Computed values

Calculations on monoclinic ordered W<sub>0.5</sub>Mo<sub>0.5</sub> [P2<sub>1</sub>/m, #11] with LDA (VWN) (remark: doubtful: it includes the strain energy of another functional's geometry) yield a relative energy vs. the Cmmm polymorph of 0.68 meV atom⁻¹.
With DFT (LDA), we obtain for tetragonal CuPt<sub>3</sub> [I4/mmm, #139] (remark: doubtful: it includes the strain energy of another functional's geometry) a relative energy vs. the Cmmm polymorph of 40.71 meV atom⁻¹.
With DFT (LDA), we obtain for orthorhombic tantalum pentoxide [Cmmm, #65] (P2/m symmetry prior to optimization) a relative energy vs. the Cmmm polymorph of 0.00 meV atom⁻¹.